Calculated properties

| Crystal | Symmetry | Case | Method | Result |
|---|---|---|---|---|
| Ba2CaCu2Tl2O8 | I4/mmm | at 8 GPa | PBEsol | density of states within about 0.4 eV of the Fermi level 0.155 states/eV per atom |
| PSe2 | R-3m | - | rVV10 | volume 22.3 Å³ per atom |